Computed values

Q: What does r²SCAN give for AgPt4Ba2As3 in P-4m2, tetragonal?
A: The colour CIELAB (L*) is 75, the colour CIELAB (a*) is -4, the colour CIELAB (b*) is 9 and the colour CIELAB (C*) is 10.

Task: estimate the r²SCAN+rVV10 result for RbBi2 in Fd-3m.
Answer: colour CIELAB (L*) 94, colour CIELAB (a*) 0.00, colour CIELAB (b*) 7 and colour CIELAB (C*) 7